amorphous In-Ga-O with In:Ga = 1:1, In atom (bonded to 5 O; 2.64 Å from the defect) at an O vacancy holding one H (charge -1; as H on metal; the missing O was bonded to 3 In and 1 Ga; nearest metals Ga at 1.9 Å, In at 2.4 Å, In at 2.6 Å, In at 2.7 Å and In at 3.1 Å)
functional: r2SCAN
remark: not checked against measurements; a learned potential made the glass; it may ionize in a larger cell; metals trap two of the electrons, and in HSE06 such forms are almost never as stable as charge +1; includes a lasting rearrangement of the glass; without the cell's charged background, about 0.2 eV higher per unit of positive charge; with the core hole its sign may differ
In 1s binding energy shift without final-state effects, relative to the In average in the defect-free film: 0.83 eV
In 1s BE shift (initial state only, same atom, defective minus pristine): 0.47 eV

amorphous In-Ga oxide (In:Ga = 3:1), In atom (bonded to 6 O; 2.41 Å from the defect) at interstitial H (charge +1; as a hydroxyl; nearest metals In at 2.4 Å, In at 2.4 Å, In at 2.8 Å, In at 2.9 Å and In at 2.9 Å)
functional: r2SCAN
remark: not checked against measurements; a learned potential made the glass; without the cell's charged background, about 0.2 eV higher per unit of positive charge; with the core hole its sign may differ
In 1s binding energy shift without final-state effects, relative to the In average in the defect-free film: 0.33 eV
In 1s BE shift (initial state only, same atom, defective minus pristine): -0.06 eV